Simulation summary

ScNi3 in Cmcm
functional: r2SCAN meta-GGA
bulk modulus B: 161 GPa

monoclinic KNaBiS2 in Pc
functional: r2SCAN+rVV10
bulk modulus B: 21 GPa

rhombohedral Y7Ir6 in R-3m, spin-unpolarized
functional: r2SCAN meta-GGA
bulk modulus B: 95 GPa

trigonal C8H in P-3m1
functional: r2SCAN+rVV10
bulk modulus B: 181 GPa

monoclinic Ba2Sc2(B2O5)(BO3)2 in C2/c
functional: r2SCAN meta-GGA
bulk modulus B: 101 GPa

tetragonal HfNi4As2 in P4_2/mnm
functional: r2SCAN meta-GGA
bulk modulus B: 191 GPa

tetragonal Sc3Hf2N5 in I4/mmm
functional: r2SCAN meta-GGA
bulk modulus B: 243 GPa

Ti2CoNi2Ga in P-3m1
functional: r2SCAN meta-GGA
bulk modulus B: 172 GPa

rhombohedral Ga5Se7 in R-3
functional: r2SCAN+rVV10
bulk modulus B: 37 GPa

Na2Mg3Fe5O10 in P-1
functional: r2SCAN+U+rVV10
bulk modulus B: 156 GPa

chalcopyrite cadmium tin diarsenide in I-42d
functional: r2SCAN+rVV10
bulk modulus B: 58 GPa

Na5TlO4 in Pbca
functional: r2SCAN meta-GGA
bulk modulus B: 52 GPa